formula; case; method; remark; result
Ge-H scission by OH⁻ (aq., Ge(GeH3)2(SiH3)-H cluster for SiGe); extra explicit H2O: 3, etchant: 1 mol/L, pathway: direct, no adduct; LC-ωPBE-D3(BJ)/SMD//B3LYP-D4; this method missed its lab check; "Gibbs energy of the reactant complex relative to the separated reactants (25 °C) 32.5 kJ/mol; Gibbs energy of the intermediate relative to the separated reactants (with the bond broken and a new group on the center, 25 °C) 127.1 kJ/mol; Gibbs energy of the second transition state relative to the separated reactants (H transfer, 25 °C) 130.6 kJ/mol; Gibbs energy of the product complex relative to the separated reactants (25 °C) 30.2 kJ/mol"
Sn-O bond breaking by HF2⁻(aq) in SnO2 modeled as a Sn(OH)3-OSn(OH)3 cluster; 1 further explicit water, etchant at 1 mol/L, a path on which the metal first binds the new group; LC-ωPBE-D3(BJ)/SMD//B3LYP-D4; "this method missed its lab check; includes the metal's uptake of water; the metal may hold too few waters; with so few waters the separated reactants lie too high, so the etchant seems too reactive; forms with a further bridge, which can be much lower, were left out"; "Gibbs energy of the reactant complex relative to the separated reactants (25 °C) -21.4 kJ/mol; Gibbs energy of the first transition state relative to the separated reactants (Sn-F forms, 25 °C) -12.6 kJ/mol; Gibbs energy of the first intermediate relative to the separated reactants (with the bond whole and a new group other than water on the metal, 25 °C) -50.7 kJ/mol; Gibbs energy of the second transition state relative to the separated reactants (H transfer, 25 °C) -44.2 kJ/mol; Gibbs energy of the second intermediate relative to the separated reactants (with the bond whole and a new group other than water on the metal, 25 °C) -68.9 kJ/mol; Gibbs energy of the third transition state relative to the separated reactants (Sn-F forms and H transfer, 25 °C) -51.1 kJ/mol"
splitting of the silicon–hydrogen bond of Si(GeH3)(OH)2–H (a cluster mimicking SiGe) by HF dissolved in water; plus 3 explicit H2O, etchant conc. 1 M, proceeding associatively; ωB97M-V/SMD//B3LYP-D4; this method missed its lab check; "Gibbs energy of the reactant complex relative to the separated reactants (25 °C) 19.5 kJ/mol; Gibbs energy of the first transition state relative to the separated reactants (Si-F forms and 2 H transfers, 25 °C) 50.7 kJ/mol; Gibbs energy of the intermediate relative to the separated reactants (adduct, 25 °C) 46.5 kJ/mol; Gibbs energy of the second transition state relative to the separated reactants (Si-H breaks and H transfer, 25 °C) 68.7 kJ/mol; Gibbs energy of the product complex relative to the separated reactants (25 °C) -91.3 kJ/mol"
water-induced Si–H scission in SiF3-H under aqueous conditions; model with 3 extra explicit waters, reacting associatively in pure water; ωB97M-V/SMD//B3LYP-D4; this method missed its lab check; "Gibbs energy of the reactant complex relative to the separated reactants (25 °C) 24.3 kJ/mol; Gibbs energy of the first intermediate relative to the separated reactants (adduct, 25 °C) 7.8 kJ/mol; Gibbs energy of the second intermediate relative to the separated reactants (adduct, 25 °C) 10.1 kJ/mol; Gibbs energy of the third transition state relative to the separated reactants (Si-H breaks and 2 H transfers, 25 °C) 64.2 kJ/mol; Gibbs energy of the product complex relative to the separated reactants (25 °C) -68.5 kJ/mol"
the aqueous cleavage of the Si-Ge bond of SiH2(GeH3)-GeH3 (a cluster model of SiGe) by HO2⁻ (keeping its O-O bond); 3 further explicit waters, etchant at 1 mol/L, associative path; PBE0-D3(BJ)/SMD//B3LYP-D4; this method missed its lab check; "Gibbs energy of the reactant complex relative to the separated reactants (25 °C) 22.5 kJ/mol; Gibbs energy of the first transition state relative to the separated reactants (Si-O forms, 25 °C) 34.8 kJ/mol; Gibbs energy of the first intermediate relative to the separated reactants (adduct, 25 °C) 18.9 kJ/mol; Gibbs energy of the second intermediate relative to the separated reactants (with the bond broken and a new group on the center, 25 °C) 38.9 kJ/mol; Gibbs energy of the third transition state relative to the separated reactants (H transfer, 25 °C) 43.1 kJ/mol; Gibbs energy of the product complex relative to the separated reactants (25 °C) -28.7 kJ/mol"
the aqueous cleavage of the Si-O bond of Si(CH3)3-OSiH3 (a cluster model of a low-k organosilicate) by acid hydrolysis with H3O⁺; 3 further explicit waters, etchant at 1 mol/L, direct path with no adduct; ωB97M-V/SMD//B3LYP-D4; "this method missed its lab check; probably too high, as the hydronium must stay beside the bond"; "Gibbs energy of the reactant complex relative to the separated reactants (25 °C) 38.0 kJ/mol; Gibbs energy of the transition state relative to the separated reactants (Si-O forms, Si-O breaks and 2 H transfers, 25 °C) 93.3 kJ/mol; Gibbs energy of the product complex relative to the separated reactants (25 °C) 49.9 kJ/mol"
aqueous oxidation of the Si-H bond of SiH-H on an edge of a ten-atom cage cut from silicon and capped with H, as on a (100) face (a cluster model of silicon) by H2O2; extra explicit H2O: 3, etchant: 1 mol/L, reaction type: multistep oxidation; r2SCAN-D4/SMD//B3LYP-D4; this method missed its lab check; "Gibbs energy of the reactant complex relative to the separated reactants (25 °C) 30.1 kJ/mol; Gibbs energy of the intermediate relative to the separated reactants (adduct, 25 °C) 87.0 kJ/mol; Gibbs energy of the second transition state relative to the separated reactants (H-O forms, Si-H breaks and O-O breaks, 25 °C) 94.2 kJ/mol; Gibbs energy of the product complex relative to the separated reactants (25 °C) -389.1 kJ/mol"
Ga-As bond breaking by OH⁻(aq) in GaAs modeled as a Ga(OH)2(H2O)-AsH2 cluster; reactants plus 4 explicit H2O, etchant conc. 1 M, hydrolysis route; r2SCAN-D4/SMD//B3LYP-D4; "this method missed its lab check; includes the metal's uptake of water; the metal may hold too few waters"; "Gibbs energy of the reactant complex relative to the separated reactants (25 °C) -57.0 kJ/mol; Gibbs energy of the intermediate relative to the separated reactants (with the bond broken and no new group other than water on the metal, 25 °C) 11.4 kJ/mol; Gibbs energy of the second transition state relative to the separated reactants (H transfer, 25 °C) 9.0 kJ/mol; Gibbs energy of the product complex relative to the separated reactants (25 °C) -47.2 kJ/mol"
cleavage of the B–O bond in the borosilicate glass model cluster B(OH)2–OSi(OH)3 by aqueous F⁻; plus 3 explicit H2O, etchant conc. 1 M, proceeding associatively; ωB97M-V/C-PCM//B3LYP-D4; this method missed its lab check; "Gibbs energy of the reactant complex relative to the separated reactants (25 °C) -0.3 kJ/mol; Gibbs energy of the first transition state relative to the separated reactants (B-F forms, 25 °C) 23.1 kJ/mol; Gibbs energy of the intermediate relative to the separated reactants (adduct, 25 °C) -10.0 kJ/mol; Gibbs energy of the second transition state relative to the separated reactants (B-O breaks, 25 °C) 55.1 kJ/mol; Gibbs energy of the product complex relative to the separated reactants (25 °C) -1.2 kJ/mol"
aqueous cleavage of the Si-O bond of Si(CH2Cl)(OH)2-OSiH3 (a cluster model of a low-k film or a silane's monolayer) by H3PO4; plus 3 explicit H2O, etchant conc. 1 M, proceeding associatively; PBE0-D3(BJ)/SMD//B3LYP-D4; this method missed its lab check; "Gibbs energy of the reactant complex relative to the separated reactants (25 °C) 12.3 kJ/mol; Gibbs energy of the first transition state relative to the separated reactants (Si-O forms, 25 °C) 55.8 kJ/mol; Gibbs energy of the intermediate relative to the separated reactants (adduct, 25 °C) 48.5 kJ/mol; Gibbs energy of the second transition state relative to the separated reactants (Si-O breaks and H transfer, 25 °C) 71.8 kJ/mol; Gibbs energy of the product complex relative to the separated reactants (25 °C) 19.1 kJ/mol"
the aqueous cleavage of the Ge-H bond of GeH(GeH3)2-H (a cluster model of germanium) by OH⁻; no further explicit waters, etchant at 1 mol/L, direct path with no adduct; ωB97M-V/SMD//B3LYP-D4; "this method missed its lab check; with so few waters the separated reactants lie too high, so the etchant seems too reactive"; "Gibbs energy of the reactant complex relative to the separated reactants (25 °C) 14.4 kJ/mol; Gibbs energy of the intermediate relative to the separated reactants (with the bond broken and a new group on the center, 25 °C) 71.3 kJ/mol; Gibbs energy of the second transition state relative to the separated reactants (H transfer, 25 °C) 74.0 kJ/mol; Gibbs energy of the product complex relative to the separated reactants (25 °C) 12.6 kJ/mol"
Al–O bond cleavage by HCl in the aluminum silicate cluster model Al(OH)2(H2O)-OSi(OH)3 in aqueous solution; explicit solvation by 3 extra waters, 1 molar etchant in preassociated form, bond from metal to entering group formed first; r2SCAN-D4/SMD//B3LYP-D4; "this method missed its lab check; includes the metal's uptake of water; the metal may hold too few waters; forms with a further bridge, which can be much lower, were left out"; "Gibbs energy of the reactant complex relative to the separated reactants (25 °C) -33.2 kJ/mol; Gibbs energy of the first transition state relative to the separated reactants (Al-Cl forms, 25 °C) -17.0 kJ/mol; Gibbs energy of the first intermediate relative to the separated reactants (with the bond whole and a new group other than water on the metal, 25 °C) -30.9 kJ/mol; Gibbs energy of the second transition state relative to the separated reactants (H transfer, 25 °C) -0.8 kJ/mol; Gibbs energy of the second intermediate relative to the separated reactants (with the bond whole and a new group other than water on the metal, 25 °C) 0.6 kJ/mol; Gibbs energy of the third transition state relative to the separated reactants (Al-O breaks, 25 °C) 13.1 kJ/mol"
breaking of the Si-O bond in Si(CH3)3-OSi(CH3)3 with OH⁻ as the aqueous etching species; plus 3 explicit H2O, etchant conc. 1 M, proceeding associatively; r2SCAN-D4/SMD//B3LYP-D4; this method missed its lab check; "Gibbs energy of the reactant complex relative to the separated reactants (25 °C) 29.8 kJ/mol; Gibbs energy of the first transition state relative to the separated reactants (Si-O forms, 25 °C) 84.3 kJ/mol; Gibbs energy of the intermediate relative to the separated reactants (adduct, 25 °C) 81.3 kJ/mol; Gibbs energy of the second transition state relative to the separated reactants (Si-O breaks, 25 °C) 88.6 kJ/mol; Gibbs energy of the product complex relative to the separated reactants (25 °C) 14.4 kJ/mol"
acid hydrolysis of the Si–N bond in the silicon nitride cluster model SiF3-NH2 by H3O⁺ in aqueous solution; plus 3 explicit H2O, etchant conc. 1 M, proceeding associatively; ωB97M-V/SMD//B3LYP-D4; "this method missed its lab check; probably too high, as the hydronium must stay beside the bond"; "Gibbs energy of the reactant complex relative to the separated reactants (25 °C) 37.4 kJ/mol; Gibbs energy of the first transition state relative to the separated reactants (Si-O forms and H transfer, 25 °C) 54.3 kJ/mol; Gibbs energy of the first intermediate relative to the separated reactants (adduct, 25 °C) 37.6 kJ/mol; Gibbs energy of the second intermediate relative to the separated reactants (adduct, 25 °C) -13.0 kJ/mol; Gibbs energy of the third intermediate relative to the separated reactants (adduct, 25 °C) -26.4 kJ/mol; Gibbs energy of the fourth transition state relative to the separated reactants (Si-N breaks and 3 H transfers, 25 °C) 20.2 kJ/mol"
SiF3–OSiH3 + H2O (aqueous Si–O cleavage assisted by H2SO4, SiO2 cluster model); 3 extra explicit H2O, [preassociated etchant] = 1 M, associative mechanism; r2SCAN-D4/SMD//B3LYP-D4; this method missed its lab check; "Gibbs energy of the reactant complex relative to the separated reactants (25 °C) 25.8 kJ/mol; Gibbs energy of the first transition state relative to the separated reactants (Si-O forms, 25 °C) 46.5 kJ/mol; Gibbs energy of the first intermediate relative to the separated reactants (adduct, 25 °C) 23.1 kJ/mol; Gibbs energy of the second intermediate relative to the separated reactants (adduct, 25 °C) 32.8 kJ/mol; Gibbs energy of the third transition state relative to the separated reactants (H transfer, 25 °C) 37.4 kJ/mol; Gibbs energy of the third intermediate relative to the separated reactants (adduct, 25 °C) 35.0 kJ/mol"
Si-N bond breaking by H2O (H3PO4-assisted, aqueous, Si3N4 cluster model Si(NH2)2F-NHSiH3); plus 3 explicit H2O, etchant conc. 1 M, proceeding associatively; r2SCAN-D4/SMD//B3LYP-D4; this method missed its lab check; "Gibbs energy of the reactant complex relative to the separated reactants (25 °C) 7.6 kJ/mol; Gibbs energy of the first transition state relative to the separated reactants (Si-O forms, 25 °C) 16.1 kJ/mol; Gibbs energy of the first intermediate relative to the separated reactants (adduct, 25 °C) -22.6 kJ/mol; Gibbs energy of the second transition state relative to the separated reactants (2 H transfers, 25 °C) -19.4 kJ/mol; Gibbs energy of the second intermediate relative to the separated reactants (adduct, 25 °C) -64.6 kJ/mol; Gibbs energy of the third transition state relative to the separated reactants (Si-O forms, 25 °C) -40.4 kJ/mol"
aqueous Si–N hydrolysis of the Si(OH)3-NHSiF3 cluster model of SiN_x with water as the attacking species; model with 3 extra explicit waters, reacting associatively in pure water; r2SCAN-D4/SMD//B3LYP-D4; this method missed its lab check; "Gibbs energy of the reactant complex relative to the separated reactants (25 °C) 3.7 kJ/mol; Gibbs energy of the intermediate relative to the separated reactants (adduct, 25 °C) 68.5 kJ/mol; Gibbs energy of the second transition state relative to the separated reactants (Si-N breaks and H transfer, 25 °C) 70.1 kJ/mol; Gibbs energy of the product complex relative to the separated reactants (25 °C) -21.8 kJ/mol"
the aqueous cleavage of the Si-Si bond of SiH2(OH)-SiH2SiH3 (a cluster model of silicon) by water; 3 further explicit waters, in pure water, direct path with no adduct; r2SCAN-D4/SMD//B3LYP-D4; this method missed its lab check; "Gibbs energy of the reactant complex relative to the separated reactants (25 °C) 10.9 kJ/mol; Gibbs energy of the first transition state relative to the separated reactants (Si-O forms, Si-Si breaks and H transfer, 25 °C) 89.2 kJ/mol; Gibbs energy of the intermediate relative to the separated reactants (with the bond broken and a new group on the center, 25 °C) 58.1 kJ/mol; Gibbs energy of the second transition state relative to the separated reactants (2 H transfers, 25 °C) 56.0 kJ/mol; Gibbs energy of the product complex relative to the separated reactants (25 °C) -79.0 kJ/mol"
aqueous cleavage of the Ti-N bond of Ti(OH)3-NHTi(OH)3 (a cluster model of the oxidised surface of a nitride of Ti) by two HF; explicit solvation by 3 extra waters, 1 molar etchant in preassociated form, bond from metal to entering group formed first; ωB97M-V/C-PCM//B3LYP-D4; "this method missed its lab check; includes the metal's uptake of water; the metal may hold too few waters; forms with a further bridge, which can be much lower, were left out"; "Gibbs energy of the reactant complex relative to the separated reactants (25 °C) -36.8 kJ/mol; Gibbs energy of the first transition state relative to the separated reactants (Ti-F forms and H transfer, 25 °C) -39.3 kJ/mol; Gibbs energy of the first intermediate relative to the separated reactants (with the bond whole and a new group other than water on the metal, 25 °C) -72.8 kJ/mol; Gibbs energy of the second transition state relative to the separated reactants (Ti-F forms, 25 °C) -64.9 kJ/mol; Gibbs energy of the second intermediate relative to the separated reactants (with the bond whole and a new group other than water on the metal, 25 °C) -106.5 kJ/mol; Gibbs energy of the product complex relative to the separated reactants (25 °C) -140.0 kJ/mol"
the aqueous cleavage of the Ti-N bond of Ti(OH)3-NH2 (a cluster model of the oxidised surface of a nitride of Ti) by F⁻; 3 further explicit waters, etchant at 1 mol/L, a path on which the metal first binds the new group; r2SCAN-D4/SMD//B3LYP-D4; "this method missed its lab check; includes the metal's uptake of water; the metal may hold too few waters"; "Gibbs energy of the reactant complex relative to the separated reactants (25 °C) -1.4 kJ/mol; Gibbs energy of the first transition state relative to the separated reactants (Ti-F forms, 25 °C) 11.2 kJ/mol; Gibbs energy of the intermediate relative to the separated reactants (with the bond whole and a new group other than water on the metal, 25 °C) -29.3 kJ/mol; Gibbs energy of the second transition state relative to the separated reactants (Ti-N breaks, 25 °C) -9.5 kJ/mol; Gibbs energy of the product complex relative to the separated reactants (25 °C) -20.2 kJ/mol"
the aqueous cleavage of the Si-C bond of Si(OSiH3)3-CH3 (a cluster model of a low-k organosilicate) by acid hydrolysis with H3O⁺; 3 further explicit waters, etchant at 1 mol/L, direct path with no adduct; DLPNO-CCSD(T)/CBS//B3LYP-D4 plus ωB97M-V/SMD solvation; "this method missed its lab check; probably too high, as the hydronium must stay beside the bond"; "Gibbs energy of the reactant complex relative to the separated reactants (25 °C) 45.2 kJ/mol; Gibbs energy of the transition state relative to the separated reactants (Si-O forms, Si-C breaks and 3 H transfers, 25 °C) 210.0 kJ/mol; Gibbs energy of the product complex relative to the separated reactants (25 °C) -36.7 kJ/mol"
aqueous cleavage of the Si-Sb bond of SiH2(OH)-SbH2 (a cluster model of antimony-doped silicon) by water; extra explicit H2O: 3, medium: pure water, mechanism: direct with no adduct; DLPNO-CCSD(T)/CBS//B3LYP-D4 plus ωB97M-V/SMD solvation; this method missed its lab check; "Gibbs energy of the reactant complex relative to the separated reactants (25 °C) 17.4 kJ/mol; Gibbs energy of the first transition state relative to the separated reactants (Si-O forms, Si-Sb breaks and H transfer, 25 °C) 69.7 kJ/mol; Gibbs energy of the intermediate relative to the separated reactants (with the bond broken and a new group on the center, 25 °C) 47.1 kJ/mol; Gibbs energy of the second transition state relative to the separated reactants (H transfer, 25 °C) 47.3 kJ/mol; Gibbs energy of the product complex relative to the separated reactants (25 °C) -58.4 kJ/mol"
water-induced Si–C bond rupture in a low-κ organosilicate modeled as a SiF3-CH3 cluster in aqueous solution; model with 3 extra explicit waters, reacting associatively in pure water; DLPNO-CCSD(T)/CBS//B3LYP-D4 plus ωB97M-V/SMD solvation; this method missed its lab check; "Gibbs energy of the reactant complex relative to the separated reactants (25 °C) 24.6 kJ/mol; Gibbs energy of the first transition state relative to the separated reactants (Si-O forms, 25 °C) 39.5 kJ/mol; Gibbs energy of the intermediate relative to the separated reactants (adduct, 25 °C) 34.3 kJ/mol; Gibbs energy of the second transition state relative to the separated reactants (Si-C breaks and 2 H transfers, 25 °C) 166.3 kJ/mol; Gibbs energy of the product complex relative to the separated reactants (25 °C) -48.1 kJ/mol"
aqueous cleavage of the Si-F bond of Si(SiH3)3-F (a cluster model of silicon after a halogen's etch) by water (helped by F⁻); plus 3 explicit H2O, etchant conc. 1 M, proceeding associatively; ωB97M-V/SMD//B3LYP-D4; this method missed its lab check; "Gibbs energy of the reactant complex relative to the separated reactants (25 °C) 22.5 kJ/mol; Gibbs energy of the first transition state relative to the separated reactants (Si-O forms and 2 H transfers, 25 °C) 50.2 kJ/mol; Gibbs energy of the intermediate relative to the separated reactants (adduct, 25 °C) 40.7 kJ/mol; Gibbs energy of the second transition state relative to the separated reactants (Si-F breaks, 25 °C) 53.2 kJ/mol; Gibbs energy of the product complex relative to the separated reactants (25 °C) 20.5 kJ/mol"
Si-O bond breaking by OH⁻(aq) in SiO2 modeled as a Si(OSiH3)(OH)2-OSiH3 cluster; plus 3 explicit H2O, etchant conc. 1 M, proceeding associatively; LC-ωPBE-D3(BJ)/SMD//B3LYP-D4; this method missed its lab check; "Gibbs energy of the reactant complex relative to the separated reactants (25 °C) -9.5 kJ/mol; Gibbs energy of the first transition state relative to the separated reactants (Si-O forms and H transfer, 25 °C) 48.9 kJ/mol; Gibbs energy of the intermediate relative to the separated reactants (adduct, 25 °C) 7.7 kJ/mol; Gibbs energy of the second transition state relative to the separated reactants (Si-O breaks, 25 °C) 35.1 kJ/mol; Gibbs energy of the product complex relative to the separated reactants (25 °C) -9.1 kJ/mol"
Si–Si bond scission by aqueous OH⁻ in SiH(GeH3)(SiH3)-SiH3 (SiGe cluster model); plus 3 explicit H2O, etchant conc. 1 M, proceeding associatively; r2SCAN-D4/SMD//B3LYP-D4; this method missed its lab check; "Gibbs energy of the reactant complex relative to the separated reactants (25 °C) 33.9 kJ/mol; Gibbs energy of the first transition state relative to the separated reactants (Si-O forms, 25 °C) 51.3 kJ/mol; Gibbs energy of the first intermediate relative to the separated reactants (adduct, 25 °C) 28.8 kJ/mol; Gibbs energy of the second transition state relative to the separated reactants (Si-Si breaks, 25 °C) 66.6 kJ/mol; Gibbs energy of the second intermediate relative to the separated reactants (with the bond broken and a new group on the center, 25 °C) 48.3 kJ/mol; Gibbs energy of the product complex relative to the separated reactants (25 °C) -50.7 kJ/mol"
HF attack on a Si(OSiH3)2(OH)-OSiH3 cluster representing SiO2 with Si–O bond rupture in aqueous medium; plus 3 explicit H2O, etchant conc. 1 M, proceeding associatively; PBE0-D3(BJ)/SMD//B3LYP-D4; this method missed its lab check; "Gibbs energy of the reactant complex relative to the separated reactants (25 °C) 22.2 kJ/mol; Gibbs energy of the first transition state relative to the separated reactants (Si-F forms and 2 H transfers, 25 °C) 63.3 kJ/mol; Gibbs energy of the first intermediate relative to the separated reactants (adduct, 25 °C) 52.0 kJ/mol; Gibbs energy of the second intermediate relative to the separated reactants (adduct, 25 °C) 48.4 kJ/mol; Gibbs energy of the product complex relative to the separated reactants (25 °C) 17.2 kJ/mol"
the aqueous oxidation of the Ga-P bond of GaCl2(H2O)-PH2 (a cluster model of GaP) by Br2; 3 further explicit waters, etchant at 1 mol/L, multistep oxidation; r2SCAN-D4/SMD//B3LYP-D4; "this method missed its lab check; includes the metal's uptake of water; the metal may hold too few waters"; "Gibbs energy of the reactant complex relative to the separated reactants (25 °C) -9.2 kJ/mol; Gibbs energy of the first transition state relative to the separated reactants (P-Br forms and Br-Br breaks, 25 °C) 4.4 kJ/mol; Gibbs energy of the intermediate relative to the separated reactants (with the bond whole and no new group other than water on the metal after the oxidant has split, 25 °C) -149.7 kJ/mol; Gibbs energy of the product complex relative to the separated reactants (25 °C) -240.8 kJ/mol"
Si(NH2)2F-NHSiH3 + H3PO4 reaction in water (Si–N bond breaking, silicon nitride cluster model); plus 4 explicit H2O, etchant conc. 1 M, proceeding associatively; r2SCAN-D4/SMD//B3LYP-D4; this method missed its lab check; "Gibbs energy of the reactant complex relative to the separated reactants (25 °C) 0.9 kJ/mol; Gibbs energy of the first transition state relative to the separated reactants (Si-O forms, 25 °C) 0.5 kJ/mol; Gibbs energy of the first intermediate relative to the separated reactants (adduct, 25 °C) -40.7 kJ/mol; Gibbs energy of the second transition state relative to the separated reactants (2 H transfers, 25 °C) -25.8 kJ/mol; Gibbs energy of the second intermediate relative to the separated reactants (adduct, 25 °C) -64.4 kJ/mol; Gibbs energy of the third transition state relative to the separated reactants (Si-O forms, 25 °C) -40.0 kJ/mol"
aqueous cleavage of the Si-N bond of SiF2-NH in the ring SiF2NH(SiH2NH)2 (a cluster model of silicon nitride) by F⁻; plus 3 explicit H2O, etchant conc. 1 M, proceeding associatively; LC-ωPBE-D3(BJ)/SMD//B3LYP-D4; this method missed its lab check; "Gibbs energy of the reactant complex relative to the separated reactants (25 °C) 31.3 kJ/mol; Gibbs energy of the first transition state relative to the separated reactants (Si-O forms and H transfer, 25 °C) 76.5 kJ/mol; Gibbs energy of the first intermediate relative to the separated reactants (adduct, 25 °C) 33.6 kJ/mol; Gibbs energy of the second transition state relative to the separated reactants (2 H transfers, 25 °C) 54.6 kJ/mol; Gibbs energy of the second intermediate relative to the separated reactants (adduct, 25 °C) 8.2 kJ/mol; Gibbs energy of the third transition state relative to the separated reactants (Si-F forms, 25 °C) 55.4 kJ/mol"
Ge–O bond cleavage in Ge(OH)3-OGe(OH)3 (a cluster model of GeO2) by F⁻ in aqueous solution; plus 3 explicit H2O, etchant conc. 1 M, proceeding associatively; ωB97M-V/SMD//B3LYP-D4; this method missed its lab check; "Gibbs energy of the reactant complex relative to the separated reactants (25 °C) 1.6 kJ/mol; Gibbs energy of the first transition state relative to the separated reactants (Ge-F forms, 25 °C) 12.9 kJ/mol; Gibbs energy of the intermediate relative to the separated reactants (adduct, 25 °C) -9.7 kJ/mol; Gibbs energy of the second transition state relative to the separated reactants (Ge-O breaks, 25 °C) 50.2 kJ/mol; Gibbs energy of the product complex relative to the separated reactants (25 °C) -1.2 kJ/mol"
aqueous oxidation of the Si-H bond of Si(OSiH3)2(SiH3)-H (a cluster model of silicon's native oxide) by H2O2; extra explicit H2O: 3, etchant: 1 mol/L, reaction type: multistep oxidation; PBE0-D3(BJ)/SMD//B3LYP-D4; this method missed its lab check; "Gibbs energy of the reactant complex relative to the separated reactants (25 °C) 35.8 kJ/mol; Gibbs energy of the intermediate relative to the separated reactants (adduct, 25 °C) 74.1 kJ/mol; Gibbs energy of the second transition state relative to the separated reactants (H-O forms, Si-H breaks, O-O breaks and H transfer, 25 °C) 93.6 kJ/mol; Gibbs energy of the product complex relative to the separated reactants (25 °C) -430.9 kJ/mol"